r2SCAN+U shifted to the HSE06 gap predicts that SrFeO₂Br (space group #12) has an onset of direct absorption at 1 per μm of 3.64 eV, a computed onset above band gap of 0.00 eV, an onset of direct absorption at 10 per μm of 3.87 eV, a direct absorption at 589 nm of 0.00 per μm and an efficiency of an ideal solar cell 0.5 μm thick by direct absorption of 0.7 %. r2SCAN+rVV10 gives La₆PSe₅ (space group #12) a permittivity at 633 nm (ε1) of 0.25 and a permittivity at 633 nm (ε2) of 1.9. r2SCAN+rVV10 predicts that Cs₄PbO₃ (space group #4) has a gap slope with pressure of 116 meV/GPa, a computed gap slope with log volume of -2.49 eV, a computed least direct gap slope with log volume of -1.54 eV and a hydrostatic bulk modulus of 21.6 GPa. r²SCAN predicts that K₂Ni₂USe₄ (space group #2) has a nearest neighbours (Ni–Se) of 2.43 Å, a nearest neighbours (U–Se) of 2.83 Å and a nearest neighbours (K–Se) of 3.25 Å. r²SCAN gives Pt₄GeSi₃ (space group #6) an electrons per atom (filled shells, Pt 5d) of 8.9, a band centre from the Fermi level (filled shells, Pt 5d) of -4.94 eV, an electrons per atom (filled shells, Ge 4s) of 1.5, a band centre from the Fermi level (filled shells, Ge 4s) of -9.72 eV, an electrons per atom (filled shells, Ge 4p) of 2.8 and a band centre from the Fermi level (filled shells, Ge 4p) of -5.00 eV. r²SCAN predicts that CuMgV₂O₇ (space group #13) has an energy of formation of -2.32 eV/atom. r²SCAN predicts that V4Fe (space group C2/m) has a unscreened plasma energy of free electrons of 4.92 eV, a least unscreened plasma energy over polarisations of 4.72 eV, a lowest plasmon of 10.46 eV, a plasmonic quality −ε1/ε2 at 633 nm of 0.11, a sunlight absorbed by an opaque piece of 35 % and a daylight through a 10 nm film of 17 %. r²SCAN predicts that CaRh₂B₂ (space group #70) has a field gradient Vzz (B) of -1.14 ×10²¹ V/m², a field gradient's asymmetry (B) of 0.97, a quadrupole coupling size (B) of 1.12 MHz and a highest NQR line (B) of 0.639 MHz. r2SCAN+rVV10 gives K2S2 (space group P63/mmc) an electrons per atom (filled shells, K 3p) of 6.0, a band centre from the valence band top (filled shells, K 3p) of -13.56 eV, an electrons per atom (filled shells, S 3p) of 4.8 and a band centre from the valence band top (filled shells, S 3p) of -2.14 eV. r²SCAN predicts that Ca₂NiB₁₀ (space group #55) has a mean Bader charge (Ca) of 1.51 e, a mean Bader charge (Ni) of 0.01 e and a mean Bader charge (B) of -0.30 e. r²SCAN gives Sm(IO₃)₃ (space group #14) a mean electron mass of 4.00 m_e. r²SCAN gives K₂S₂O₆ (space group #150) a r2SCAN gap without the coupling of 6.01 eV. r²SCAN gives Zr₃FePd₁₂ (space group #123) a mean Bader charge (Zr) of 1.81 e, a mean Bader charge (Fe) of 0.82 e and a mean Bader charge (Pd) of -0.52 e. r²SCAN predicts that Rh₄ZnGa₃ (space group #166) has a states at the Fermi level of 0.17 per eV per atom. r²SCAN gives La₃MnWO₆S₃ (space group #176) a density of 6.53 g/cm³. r2SCAN+rVV10 gives C₁₄H₁₈N₂O₅ (space group #2) an electron mass (at 2° from a) of 2.4 m_e and an electron mass (at 4° from the normal to the ac plane) of 4.3 m_e.